Computed values

Crystal; System; Functional; Remark; Oxygen-17 quadrupolar coupling C_Q [MHz]; Electric-field-gradient (EFG) asymmetry η
amorphous InGaZnO4; "O atom (bonded to 1 In and 3 Zn; 3.08 Å from the defect) at interstitial H (charge +1; as a hydroxyl; nearest metals Ga at 2.5 Å, In at 2.6 Å, In at 2.7 Å, In at 2.9 Å and Ga at 2.9 Å)"; r²SCAN; "such values missed their lab check; a learned potential made the glass; includes a lasting rearrangement of the glass"; -1.09; 0.37